Si–H bond scission by F⁻(aq) in the silicon model cluster SiH(SiH₃)₂–H, no further explicit waters, etchant at 1 mol/L
functional: ωB97M-V/SMD//B3LYP-D4
remark: this method missed its lab check; with so few waters the separated reactants lie too high, so the etchant seems too reactive
reactant-complex free energy at 25 °C, referenced to the free reactants: 16.3 kJ mol⁻¹
Gibbs free energy of the product complex relative to the separated reactants at 25 °C: 62.2 kJ mol⁻¹

aqueous-phase Si–N bond cleavage by H2O, aided by ethylenediamine, in the SiN_x model cluster Si(OH)₃-NH₂, associative attack at 1 molar etchant, with 3 more water molecules included explicitly
functional: r2SCAN-D4/SMD//B3LYP-D4
remark: this method missed its lab check
reactant-complex free energy at 25 °C, referenced to the free reactants: -5.2 kJ mol⁻¹
activation free energy ΔG‡ from the isolated reactants to TS1 at 25 °C (H transfer with formation of the Si-O bond): 29.6 kJ mol⁻¹
relative Gibbs energy of intermediate 1 (adduct, 25 °C, separated reactants = 0): -2.2 kJ mol⁻¹
ΔG(separated reactants → adduct Int2) at 25 °C: -18.1 kJ mol⁻¹
relative Gibbs energy of TS3 (Si-N scission, 25 °C, separated reactants = 0): -1.9 kJ mol⁻¹
Gibbs free energy of the product complex relative to the separated reactants at 25 °C: -51.5 kJ mol⁻¹

hydrolysis of the Si-Si bond in Si(SiH₃)₂(OH)-SiH₃ (a cluster model of silicon) in aqueous solution, 1 further explicit water, in pure water, direct path with no adduct
functional: ωB97M-V/SMD//B3LYP-D4
remark: this method missed its lab check
reactant-complex free energy at 25 °C, referenced to the free reactants: 12.6 kJ mol⁻¹
Gibbs energy of the transition state relative to the separated reactants (Si-O forms, Si-Si breaks and H transfer, 25 °C): 130.4 kJ/mol
Gibbs free energy of the product complex relative to the separated reactants at 25 °C: -71.8 kJ mol⁻¹

H₃PO₄-facilitated splitting of the Si–N linkage of Si(NH₂)F₂-N(SiH₃)₂ (a molecular model of silicon nitride) by water in aqueous media, associative attack at 1 molar etchant, with 3 more water molecules included explicitly
functional: LC-ωPBE-D3(BJ)/SMD//B3LYP-D4
remark: this method missed its lab check
reactant-complex free energy at 25 °C, referenced to the free reactants: 37.3 kJ mol⁻¹
relative Gibbs energy of intermediate 1 (adduct, 25 °C, separated reactants = 0): 7.3 kJ mol⁻¹
ΔG(separated reactants → adduct Int2) at 25 °C: -19.3 kJ mol⁻¹
TS3 free energy referenced to the free reactants (Si-O bond making, 25 °C): -2.7 kJ mol⁻¹
Gibbs energy ΔG at 25 °C of the third intermediate (an adduct) referenced to infinitely separated reactants: -33.3 kJ mol⁻¹
Gibbs energy ΔG of the fourth TS (silicon–oxygen bond cleavage and hydrogen transfer) relative to the separate reactants at 25 °C: -2.3 kJ mol⁻¹

NH₃-facilitated splitting of the Si–N linkage of Si(NHSiH₃)₃-NH₂ (a molecular model of silicon nitride) by water in aqueous media, associative attack at 1 molar etchant, with 3 more water molecules included explicitly
functional: r2SCAN-D4/SMD//B3LYP-D4
remark: this method missed its lab check
reactant-complex free energy at 25 °C, referenced to the free reactants: 17.2 kJ mol⁻¹
activation free energy ΔG‡ from the isolated reactants to TS1 at 25 °C (H transfer with formation of the Si-O bond): 55.7 kJ mol⁻¹
relative Gibbs energy of intermediate 1 (adduct, 25 °C, separated reactants = 0): 54.3 kJ mol⁻¹
G_rel of the 2nd TS (H transfer, 25 °C, reference: reactants at infinite separation): 50.6 kJ mol⁻¹
ΔG(separated reactants → adduct Int2) at 25 °C: 4.7 kJ mol⁻¹
Gibbs free energy of the product complex relative to the separated reactants at 25 °C: -35.1 kJ mol⁻¹

SiCl₃-Cl + H₃O⁺(aq) (acid hydrolysis, Si–Cl cleavage), associative attack at 1 molar etchant, with 3 more water molecules included explicitly
functional: DLPNO-CCSD(T)/CBS//B3LYP-D4 plus ωB97M-V/SMD solvation
remark: this method missed its lab check; probably too high, as the hydronium must stay beside the bond
reactant-complex free energy at 25 °C, referenced to the free reactants: 54.0 kJ mol⁻¹
G(TS1) − G(separated reactants) for Si–O formation at 25 °C: 87.9 kJ mol⁻¹
ΔG(INT) vs. separated reactants (adduct, 25 °C): 72.0 kJ mol⁻¹
Gibbs free energy of TS2 (Si–Cl bond cleavage with 2 H transfers) relative to the separated reactants at 25 °C: 90.3 kJ mol⁻¹
Gibbs free energy of the product complex relative to the separated reactants at 25 °C: 33.1 kJ mol⁻¹

the aqueous cleavage of the Si-O bond of SiF3-OSi(OH)3 (a cluster model of SiO2) by H3PO4, 3 further explicit waters, etchant at 1 mol/L, associative path
functional: r2SCAN-D4/SMD//B3LYP-D4
remark: this method missed its lab check
reactant-complex free energy at 25 °C, referenced to the free reactants: 8.0 kJ mol⁻¹
activation free energy ΔG‡ from the isolated reactants to TS1 at 25 °C (H transfer with formation of the Si-O bond): 10.2 kJ mol⁻¹
relative Gibbs energy of intermediate 1 (adduct, 25 °C, separated reactants = 0): 0.2 kJ mol⁻¹
ΔG‡(TS2) with respect to the separated reactants for Si–O bond formation at 25 °C: 25.7 kJ mol⁻¹
ΔG(separated reactants → adduct Int2) at 25 °C: 12.8 kJ mol⁻¹
Gibbs energy ΔG at 25 °C of the third intermediate (an adduct) referenced to infinitely separated reactants: 12.2 kJ mol⁻¹

aqueous Si(OSiH₃)₃-NHSiH₃ + H₃PO₄ reaction (Si–N cleavage, silicon oxynitride cluster model), associative attack at 1 molar etchant, with 3 more water molecules included explicitly
functional: PBE0-D3(BJ)/SMD//B3LYP-D4
remark: this method missed its lab check
reactant-complex free energy at 25 °C, referenced to the free reactants: 23.9 kJ mol⁻¹
G(TS1) − G(separated reactants) for Si–O formation at 25 °C: 56.6 kJ mol⁻¹
ΔG(INT) vs. separated reactants (adduct, 25 °C): 16.9 kJ mol⁻¹
ΔG(isolated reactants → transition state 2) for cleavage of the Si–N bond at 25 °C: 22.4 kJ mol⁻¹
Gibbs free energy of the product complex relative to the separated reactants at 25 °C: -19.9 kJ mol⁻¹

aqueous cleavage of the Si-O bond of SiH2(OH)-OSiH3 (a cluster model of hydrogen silsesquioxane) by water (helped by H3PO4), associative attack at 1 molar etchant, with 3 more water molecules included explicitly
functional: ωB97M-V/C-PCM//B3LYP-D4
remark: this method missed its lab check
reactant-complex free energy at 25 °C, referenced to the free reactants: 30.4 kJ mol⁻¹
G(TS1) − G(separated reactants) for Si–O formation at 25 °C: 49.0 kJ mol⁻¹
ΔG(INT) vs. separated reactants (adduct, 25 °C): 50.1 kJ mol⁻¹
Gibbs free energy of TS2 (Si–O bond cleavage with 4 H transfers) relative to the separated reactants at 25 °C: 82.2 kJ mol⁻¹
Gibbs free energy of the product complex relative to the separated reactants at 25 °C: 52.1 kJ mol⁻¹

aqueous reaction in which HO₂⁻ oxidizes the silicon–silicon bond of Si(OH)₂-Si on an edge of the hydrogen-capped ten-silicon cage representing the silicon (100) face, 3 extra explicit H2O, [etchant] = 1 M, multistep oxidation pathway
functional: PBE0-D3(BJ)/SMD//B3LYP-D4
remark: this method missed its lab check
reactant-complex free energy at 25 °C, referenced to the free reactants: -22.4 kJ mol⁻¹
G(TS1) − G(separated reactants) for Si–O formation at 25 °C: 19.4 kJ mol⁻¹
ΔG(INT) vs. separated reactants (adduct, 25 °C): 6.9 kJ mol⁻¹
TS2 free energy relative to the sum of the isolated reactants (Si-O forms as Si-Si and O-O break with H transfer, T = 25 °C): 3.2 kJ mol⁻¹
Gibbs free energy of the product complex relative to the separated reactants at 25 °C: -513.4 kJ mol⁻¹

the aqueous oxidation of the Ge-H bond of Ge(SiH3)F2-H (a cluster model of SiGe) by H2O2, 3 further explicit waters, etchant at 1 mol/L, multistep oxidation
functional: LC-ωPBE-D3(BJ)/SMD//B3LYP-D4
remark: this method missed its lab check
reactant-complex free energy at 25 °C, referenced to the free reactants: 25.3 kJ mol⁻¹
ΔG(INT) vs. separated reactants (adduct, 25 °C): 45.7 kJ mol⁻¹
TS2 free energy at 25 °C referenced to infinitely separated reactants (H-O bond making, Ge-H and O-O bond breaking): 154.0 kJ mol⁻¹
Gibbs free energy of the product complex relative to the separated reactants at 25 °C: -361.6 kJ mol⁻¹

the aqueous oxidation of the Si-Si bond of Si(OH)3-SiH2BH3⁻ (a cluster model of boron-doped silicon) by H2O2, 3 further explicit waters, etchant at 1 mol/L, multistep oxidation
functional: ωB97M-V/SMD//B3LYP-D4
remark: this method missed its lab check
reactant-complex free energy at 25 °C, referenced to the free reactants: 21.7 kJ mol⁻¹
ΔG_TS1 vs. isolated reactants (Si–O bond making plus 2 H transfers, T = 25 °C): 98.3 kJ mol⁻¹
ΔG(INT) vs. separated reactants (adduct, 25 °C): 97.5 kJ mol⁻¹
ΔG(TS2) vs. separated reactants (Si–O forming, Si–Si and O–O breaking, 2 H transfers, 25 °C): 125.2 kJ mol⁻¹
Gibbs free energy of the product complex relative to the separated reactants at 25 °C: -533.8 kJ mol⁻¹

Ge–Ge scission by F⁻ in aqueous media (germanium modeled as the GeH(OH)₂–GeH₃ cluster), associative attack at 1 molar etchant, with 3 more water molecules included explicitly
functional: r2SCAN-D4/SMD//B3LYP-D4
remark: this method missed its lab check
reactant-complex free energy at 25 °C, referenced to the free reactants: 19.7 kJ mol⁻¹
relative Gibbs energy of intermediate 1 (adduct, 25 °C, separated reactants = 0): 38.6 kJ mol⁻¹
free energy of the Ge–Ge cleavage transition state TS2 at 25 °C relative to the reactants at infinite separation: 104.6 kJ mol⁻¹
Gibbs energy of the 2nd intermediate with respect to the infinitely separated reactants at 25 °C (bond ruptured, new group attached to the centre): 97.6 kJ mol⁻¹
TS3 free energy referenced to the free reactants (Ge-O bond making, 25 °C): 106.8 kJ mol⁻¹
free energy of the third intermediate, with the bond cleaved and a new group attached to the centre, with respect to the isolated reactants at 25 °C: 97.2 kJ mol⁻¹

the aqueous cleavage of the Si-O bond of Si(OH)3-OSi(OH)3 (a cluster model of SiO2) by F⁻, no further explicit waters, etchant at 1 mol/L, associative path
functional: ωB97M-V/C-PCM//B3LYP-D4
remark: this method missed its lab check; with so few waters the separated reactants lie too high, so the etchant seems too reactive
reactant-complex free energy at 25 °C, referenced to the free reactants: -64.1 kJ mol⁻¹
G(TS1) − G(separated reactants) for Si–F formation at 25 °C: -37.3 kJ mol⁻¹
ΔG(INT) vs. separated reactants (adduct, 25 °C): -60.0 kJ mol⁻¹
ΔG(isolated reactants → transition state 2) for cleavage of the Si–O bond at 25 °C: -22.3 kJ mol⁻¹
Gibbs free energy of the product complex relative to the separated reactants at 25 °C: -30.9 kJ mol⁻¹

aqueous Si-N bond scission in Si(NH₂)₃-NHSiH₃ (a cluster representing silicon nitride) by HF in the presence of H₃O⁺, associative mechanism, 3 additional explicit waters, preformed etchant complex at 1 mol/L
functional: LC-ωPBE-D3(BJ)/SMD//B3LYP-D4
remark: this method missed its lab check
reactant-complex free energy at 25 °C, referenced to the free reactants: -42.3 kJ mol⁻¹
G(TS1) − G(separated reactants) for Si–F formation at 25 °C: -26.1 kJ mol⁻¹
relative Gibbs energy of intermediate 1 (adduct, 25 °C, separated reactants = 0): -113.3 kJ mol⁻¹
ΔG‡(TS2) with respect to the separated reactants for Si–O bond formation at 25 °C: -80.3 kJ mol⁻¹
ΔG(separated reactants → adduct Int2) at 25 °C: -91.1 kJ mol⁻¹
Gibbs free energy change at 25 °C from the separated reactants to the third transition state (2 H transfers): -89.0 kJ mol⁻¹

HF₂⁻-induced splitting of the Si–N bond of the water-solvated silicon nitride cluster SiF₃-NHSi(OH)₃, associative attack at 1 molar etchant, with 3 more water molecules included explicitly
functional: PBE0-D3(BJ)/SMD//B3LYP-D4
remark: this method missed its lab check
reactant-complex free energy at 25 °C, referenced to the free reactants: 6.0 kJ mol⁻¹
relative Gibbs energy of intermediate 1 (adduct, 25 °C, separated reactants = 0): -21.3 kJ mol⁻¹
G_rel of the 2nd TS (H transfer, 25 °C, reference: reactants at infinite separation): -2.3 kJ mol⁻¹
ΔG(separated reactants → adduct Int2) at 25 °C: -21.2 kJ mol⁻¹
TS3 free energy referenced to the free reactants (Si-O bond making, 25 °C): -10.2 kJ mol⁻¹
Gibbs energy ΔG at 25 °C of the third intermediate (an adduct) referenced to infinitely separated reactants: -53.8 kJ mol⁻¹

wet-etch step in which aqueous F⁻ breaks the Si-C bond of the SiCN cluster model Si(NH₂)₃-CH₂SiH₃, associative attack at 1 molar etchant, with 3 more water molecules included explicitly
functional: ωB97M-V/C-PCM//B3LYP-D4
remark: this method missed its lab check
reactant-complex free energy at 25 °C, referenced to the free reactants: 35.8 kJ mol⁻¹
G(TS1) − G(separated reactants) for Si–F formation at 25 °C: 74.6 kJ mol⁻¹
ΔG(INT) vs. separated reactants (adduct, 25 °C): 60.6 kJ mol⁻¹
ΔG‡(TS2) with respect to the separated reactants for Si–C scission with H transfer at 25 °C: 147.6 kJ mol⁻¹
Gibbs free energy of the product complex relative to the separated reactants at 25 °C: -37.4 kJ mol⁻¹

the aqueous cleavage of the Si-O bond of Si(CH3)(OH)2-OSi(OH)3 (a cluster model of a low-k organosilicate) by HF, 3 further explicit waters, etchant at 1 mol/L, associative path
functional: LC-ωPBE-D3(BJ)/SMD//B3LYP-D4
remark: this method missed its lab check
reactant-complex free energy at 25 °C, referenced to the free reactants: 16.8 kJ mol⁻¹
G(TS1) − G(separated reactants) for Si–F formation at 25 °C: 76.5 kJ mol⁻¹
ΔG(INT) vs. separated reactants (adduct, 25 °C): 55.6 kJ mol⁻¹
Gibbs free energy of TS2 (Si–O bond cleavage with H transfer) relative to the separated reactants at 25 °C: 57.6 kJ mol⁻¹
Gibbs free energy of the product complex relative to the separated reactants at 25 °C: 14.2 kJ mol⁻¹

hydrolysis of the Si–O bond in SiH₂(OSiH₃)–OSiH₃ (hydrogen silsesquioxane cluster model) in water, associative mechanism, in pure water, 3 extra water molecules treated explicitly
functional: ωB97M-V/SMD//B3LYP-D4
remark: this method missed its lab check
reactant-complex free energy at 25 °C, referenced to the free reactants: 26.7 kJ mol⁻¹
relative Gibbs energy of intermediate 1 (adduct, 25 °C, separated reactants = 0): 44.8 kJ mol⁻¹
G_rel of the 2nd TS (H transfer, 25 °C, reference: reactants at infinite separation): 76.1 kJ mol⁻¹
ΔG(separated reactants → adduct Int2) at 25 °C: 74.5 kJ mol⁻¹
Gibbs free energy of the product complex relative to the separated reactants at 25 °C: 31.0 kJ mol⁻¹

Si–Si bond oxidation in Si(SiH₃)₃-SiH₃ (Si cluster model) by aqueous HO₂⁻, 3 extra explicit H2O, [etchant] = 1 M, multistep oxidation pathway
functional: LC-ωPBE-D3(BJ)/SMD//B3LYP-D4
remark: this method missed its lab check; a structure keeps a stray imaginary mode
reactant-complex free energy at 25 °C, referenced to the free reactants: 27.0 kJ mol⁻¹

the aqueous cleavage of the Si-O bond of C8H24O4Si4 (SMILES C[Si]1(C)O[Si](C)(C)O[Si:1](C)(C)[O:2][Si](C)(C)O1, between its mapped atoms) by OH⁻, 3 further explicit waters, etchant at 1 mol/L, associative path
functional: ωB97M-V/C-PCM//B3LYP-D4
remark: this method missed its lab check
reactant-complex free energy at 25 °C, referenced to the free reactants: 43.3 kJ mol⁻¹
G(TS1) − G(separated reactants) for Si–O formation at 25 °C: 76.1 kJ mol⁻¹
ΔG(INT) vs. separated reactants (adduct, 25 °C): 66.8 kJ mol⁻¹
ΔG(isolated reactants → transition state 2) for cleavage of the Si–O bond at 25 °C: 88.1 kJ mol⁻¹
Gibbs free energy of the product complex relative to the separated reactants at 25 °C: 15.8 kJ mol⁻¹

the aqueous oxidation of the Si-Ge bond of SiH2(GeH3)-GeH3 (a cluster model of SiGe) by H2O2 with HCl, 3 further explicit waters, etchant at 1 mol/L, its parts already together, one-step oxidation
functional: r2SCAN-D4/SMD//B3LYP-D4
remark: this method missed its lab check
reactant-complex free energy at 25 °C, referenced to the free reactants: 33.6 kJ mol⁻¹
Gibbs energy of the transition state relative to the separated reactants (Si-O forms, Ge-O forms, Si-Ge breaks, O-O breaks and H transfer, 25 °C): 86.1 kJ/mol
Gibbs free energy of the product complex relative to the separated reactants at 25 °C: -389.1 kJ mol⁻¹

HF₂⁻-mediated Si–O bond breaking with NH₄⁺ participation in the SiO₂ model compound Si(OSiH₃)F₂-OSiH₃ in water, associative mechanism, 3 additional explicit waters, preformed etchant complex at 1 mol/L
functional: PBE0-D3(BJ)/SMD//B3LYP-D4
remark: this method missed its lab check
reactant-complex free energy at 25 °C, referenced to the free reactants: 26.8 kJ mol⁻¹
G(TS1) − G(separated reactants) for Si–F formation at 25 °C: 32.5 kJ mol⁻¹
relative Gibbs energy of intermediate 1 (adduct, 25 °C, separated reactants = 0): 11.2 kJ mol⁻¹
ΔG‡ of TS2 measured from the separated reactants at 25 °C (Si–F formation with 3 H transfers): 41.8 kJ mol⁻¹
ΔG(separated reactants → adduct Int2) at 25 °C: 11.2 kJ mol⁻¹
relative Gibbs energy of TS3 (Si-O scission, 25 °C, separated reactants = 0): 24.3 kJ mol⁻¹

reaction in which aqueous H₂O₂ retains its O–O bond while splitting the Hf–N bond of a Hf(OH)₃-NH₂ cluster mimicking an oxidized hafnium nitride surface, with 3 extra explicit water molecules and 1 M etchant, route where the new group first attaches to the metal
functional: PBE0-D3(BJ)/SMD//B3LYP-D4
remark: this method missed its lab check; includes the metal's uptake of water; the metal may hold too few waters
reactant-complex free energy at 25 °C, referenced to the free reactants: -118.6 kJ mol⁻¹
G(TS1) − G(separated reactants) for Hf–O formation at 25 °C: -87.1 kJ mol⁻¹
relative Gibbs energy of intermediate 1 (bond intact, new group other than H2O on the metal center, 25 °C, separated reactants = 0): -103.7 kJ mol⁻¹
ΔG(separated reactants → TS2) at 25 °C with 2 H transfers in TS2: -85.7 kJ mol⁻¹
free energy of intermediate 2, with the bond unbroken and a new non-aqua ligand on the metal centre, relative to the isolated reactants at 25 °C: -118.4 kJ mol⁻¹
free energy of TS3 with respect to the isolated reactants at 25 °C for Hf–O bond formation with 2 hydrogen transfers: -108.0 kJ mol⁻¹

Si–O bond-breaking reaction of the SiO₂ model cluster Si(OSiH₃)(OH)₂-OSiH₃ with AcOH in water, associative attack at 1 molar etchant, with 3 more water molecules included explicitly
functional: LC-ωPBE-D3(BJ)/SMD//B3LYP-D4
remark: this method missed its lab check
reactant-complex free energy at 25 °C, referenced to the free reactants: 17.2 kJ mol⁻¹
G(TS1) − G(separated reactants) for Si–O formation at 25 °C: 78.1 kJ mol⁻¹
relative Gibbs energy of intermediate 1 (adduct, 25 °C, separated reactants = 0): 73.1 kJ mol⁻¹
ΔG(separated reactants → adduct Int2) at 25 °C: 72.1 kJ mol⁻¹
relative Gibbs energy of TS3 (Si-O scission, 25 °C, separated reactants = 0): 82.8 kJ mol⁻¹
Gibbs free energy of the product complex relative to the separated reactants at 25 °C: 50.8 kJ mol⁻¹

Si-O bond breaking by OH⁻(aq) in SiO₂ modeled as a Si(OH)₂F-OSi(OH)₃ cluster, associative attack at 1 molar etchant, with 3 more water molecules included explicitly
functional: PBE0-D3(BJ)/SMD//B3LYP-D4
remark: this method missed its lab check
reactant-complex free energy at 25 °C, referenced to the free reactants: -41.2 kJ mol⁻¹
activation free energy ΔG‡ from the isolated reactants to TS1 at 25 °C (H transfer with formation of the Si-O bond): -6.5 kJ mol⁻¹
ΔG(INT) vs. separated reactants (adduct, 25 °C): -34.9 kJ mol⁻¹
ΔG(isolated reactants → transition state 2) for cleavage of the Si–O bond at 25 °C: 3.6 kJ mol⁻¹
Gibbs free energy of the product complex relative to the separated reactants at 25 °C: -26.9 kJ mol⁻¹

the aqueous cleavage of the Ge-O bond of GeCl(OH)2-OGeH3 (a cluster model of GeO2) by HCl, 3 further explicit waters, etchant at 1 mol/L, its parts already together, associative path
functional: PBE0-D3(BJ)/SMD//B3LYP-D4
remark: this method missed its lab check
reactant-complex free energy at 25 °C, referenced to the free reactants: 7.3 kJ mol⁻¹
G(TS1) − G(separated reactants) for Ge–Cl formation at 25 °C: 32.7 kJ mol⁻¹
relative Gibbs energy of intermediate 1 (adduct, 25 °C, separated reactants = 0): 24.2 kJ mol⁻¹
ΔG(separated reactants → adduct Int2) at 25 °C: 19.1 kJ mol⁻¹
relative Gibbs energy of TS3 (Ge-O scission, 25 °C, separated reactants = 0): 35.8 kJ mol⁻¹
Gibbs free energy of the product complex relative to the separated reactants at 25 °C: 12.4 kJ mol⁻¹

the aqueous cleavage of the B-O bond of B(OH)2-OSi(OH)3 (a cluster model of borosilicate glass) by F⁻ with NH4⁺, 3 further explicit waters, etchant at 1 mol/L, its parts already together, associative path
functional: LC-ωPBE-D3(BJ)/SMD//B3LYP-D4
remark: this method missed its lab check
reactant-complex free energy at 25 °C, referenced to the free reactants: 9.5 kJ mol⁻¹
G(TS1) − G(separated reactants) for B–F formation at 25 °C: 40.6 kJ mol⁻¹
ΔG(INT) vs. separated reactants (adduct, 25 °C): 3.9 kJ mol⁻¹
ΔG(isolated reactants → transition state 2) for cleavage of the B–O bond at 25 °C: 66.3 kJ mol⁻¹
Gibbs free energy of the product complex relative to the separated reactants at 25 °C: 8.3 kJ mol⁻¹

Si-C bond breaking in the Si(OH)₃-CH₂SiH₃ model cluster for SiC or SiCO (etch species: OH⁻, solvent: water), associative attack at 1 molar etchant, with 4 more water molecules included explicitly
functional: ωB97M-V/SMD//B3LYP-D4
remark: this method missed its lab check
reactant-complex free energy at 25 °C, referenced to the free reactants: -14.1 kJ mol⁻¹
activation free energy ΔG‡ from the isolated reactants to TS1 at 25 °C (H transfer with formation of the Si-O bond): 48.8 kJ mol⁻¹
ΔG(INT) vs. separated reactants (adduct, 25 °C): 26.7 kJ mol⁻¹
ΔG‡(TS2) with respect to the separated reactants for Si–C scission with H transfer at 25 °C: 90.4 kJ mol⁻¹
Gibbs free energy of the product complex relative to the separated reactants at 25 °C: -87.5 kJ mol⁻¹

H₃PO₄-assisted Si-N hydrolysis step in aqueous etching of SiBN (modeled by the Si(NH₂)₃-NHBH₂ cluster), 3 further explicit waters, etchant at 1 mol/L
functional: LC-ωPBE-D3(BJ)/SMD//B3LYP-D4
remark: this method missed its lab check
reactant-complex free energy at 25 °C, referenced to the free reactants: -16.8 kJ mol⁻¹
Gibbs free energy of the product complex relative to the separated reactants at 25 °C: -102.9 kJ mol⁻¹

aqueous cleavage of the Si-O bond of SiH(SiH3)2-OH (a cluster model of silicon) by HF with H3O⁺, associative mechanism, 3 additional explicit waters, preformed etchant complex at 1 mol/L
functional: ωB97M-V/SMD//B3LYP-D4
remark: this method missed its lab check
reactant-complex free energy at 25 °C, referenced to the free reactants: 26.7 kJ mol⁻¹
ΔG_TS1 vs. isolated reactants (Si–F bond making plus 3 H transfers, T = 25 °C): 43.1 kJ mol⁻¹
ΔG(INT) vs. separated reactants (adduct, 25 °C): 17.5 kJ mol⁻¹
Gibbs free energy of the product complex relative to the separated reactants at 25 °C: 1.1 kJ mol⁻¹

Ge–Ge bond-breaking reaction of N(CH₃)₄⁺/OH⁻ with Ge(GeH₃)(OH)₂-GeH₃, a cluster model for germanium, in water, associative mechanism, 3 additional explicit waters, preformed etchant complex at 1 mol/L
functional: LC-ωPBE-D3(BJ)/SMD//B3LYP-D4
remark: this method missed its lab check
reactant-complex free energy at 25 °C, referenced to the free reactants: 0.6 kJ mol⁻¹
G(TS1) − G(separated reactants) for Ge–O formation at 25 °C: 34.5 kJ mol⁻¹
relative Gibbs energy of intermediate 1 (adduct, 25 °C, separated reactants = 0): 21.0 kJ mol⁻¹
free energy of the Ge–Ge cleavage transition state TS2 at 25 °C relative to the reactants at infinite separation: 67.3 kJ mol⁻¹
Gibbs energy of the 2nd intermediate with respect to the infinitely separated reactants at 25 °C (bond ruptured, new group attached to the centre): 51.9 kJ mol⁻¹
ΔG(TS3, H transfer) vs. separated reactants at 25 °C: 71.6 kJ mol⁻¹